Calculated properties

crystal  symmetry  case  functional  remark  result
clean m-HfO2(-111)  -  Si atom (in F3Si; bonded to 3 F, and to O of the surface) of reacted SiF4 (split into F3Si (on Hf and O) and F (on Hf)), coverage 0.76 × 10¹⁴ cm⁻²  r2SCAN on r2SCAN+rVV10 geometries  other products may be lower  ground-state q_Bader(Si) 3.25 e; Bader charge on Si in the core-hole state, including the charge of the hole 3.55 e; extra electrons in the adsorbate's Bader volumes with the core hole relative to the ground state (overestimate of charge transfer) 0.34
a-SiO2 slab with 4.1 surface OH per nm²  -  reaction O-H* + Hf(MeCp)2Me2 → O-Hf(MeCp)2Me* + CH4 (Hf(MeCp)2Me2 = dimethylbis(methylcyclopentadienyl)hafnium) at a full inhibitor layer of (dimethylamino)trimethylsilane (bound by SiMe3(NMe2) + H* → SiC3H9* + C2H7N; 2.8 per nm²), less one molecule per cell,, A = 1.45 nm² per cell  ωB97M-V//r2SCAN+rVV10  not checked against measurements; one patch of a glass that a learned potential made; the slab has a lower form  apparent activation energy relative to the separated reactants 0.29 eV; activation barrier from the adsorbed state 1.23 eV; ΔETS, inhibited minus uninhibited surface, each at its best site 0.75 eV; energy change of reaction from isolated reactants to adsorbed products -1.60 eV; ΔE, separated reactants → separated products -2.05 eV
a-InGaZnO4 (low density, 5.53 g/cc)  -  Zn atom (bonded to 4 O; 2.87 Å from the defect) at interstitial H (charge -1; as H on metal; nearest metals Ga at 1.6 Å, In at 2.5 Å, In at 2.5 Å, Zn at 2.6 Å and Ga at 2.6 Å)  HSE06 on r2SCAN geometries  such values missed their lab check; a learned potential made the glass; usually not the lowest form at this charge; the sign means little, as η is near 1  C_Q (e²qQ/h) of ⁶⁷Zn -23.4 MHz
Si-I  -  substitutional erbium atom, q = -1, Er relaxed off-site, no electron–phonon scattering, defect density 1e20 cm⁻³  HSE06 (partly with r2SCAN force constants) + T-matrix and Boltzmann transport  the same calculation in r2SCAN missed its lab check on dopants that give free carriers; from a small supercell, whose images affect the defect strongly; rough, as an atom is too loosely held to be harmonic  κ_lat at room temperature with the defects modeled as pure mass disorder 66.3 W/mK; LTC at room temperature with the defect modelled solely by changes in interatomic force constants 57.2 W/mK
reaction cyclo[C(CC)CCCHCHCH]* → cyclo[C(C)CCCHCHCH]* + C* on Ru(10-15)  -  -  harmonic transition-state theory on rev-vdW-DF2  this method missed its lab check on barriers  log10(kf/s⁻¹) at 200 °C -2.1; log10(kf/s⁻¹) at 300 °C 0.6; log10(kf/s⁻¹) at 400 °C 2.5; log10(k_rev/s⁻¹) at 300 °C, per site at unit coverages -0.7
β-Si3N4  P63/m  Ga on Si's site, with the pure elements as reservoirs  rev-vdW-DF2 with HSE06 band edges  not checked against measurements  defect formation energy E^f for a mid-gap Fermi level 1.70 eV; lowest-formation-energy charge state at midgap -1 e
rutile TiO2 with 1 Ge for Ti in 8 formula units  -  (001) film at +2% biaxial strain, space group P-1  HSE06 on r2SCAN+rVV10 geometries  not checked against measurements  computed VBM–CBM gap 3.50 eV
Mg-doped polar orthorhombic ZrO2 (Pca2₁) with Mg on 6.25% of cation sites and charge-compensating vacancies on 3.12% of O sites  -  zero stress, single Zr30Mg2O62 SQS, homogeneous polarization switching via the tetragonal phase  r2SCAN+rVV10  -  anion switching displacement relative to the cations (mean) 0.483 angstrom; effective anion charge averaged over the switching path -1.98 e
lone Zn ad-atom on Mo(110)  -  -  r2SCAN+rVV10  -  shortest interatomic distance to Mo at the top of the lowest hopping barrier 2.59 angstrom; vertical distance above the clean surface's outermost atom at the saddle of the minimum-barrier hop 2.14 angstrom; q_Bader at the saddle point of the easiest hop -0.04 e; absolute Hirshfeld spin moment of the adatom at the saddle point of the easiest hop 0.00 Bohr magnetons
CuAu-ordered GaAlAs2  -  antimony substitutional on aluminum, alloy with an ordered atomic arrangement  HSE06 hybrid DFT  -  most positive stable charge state 2 e; lowest stable charge state 0.00 e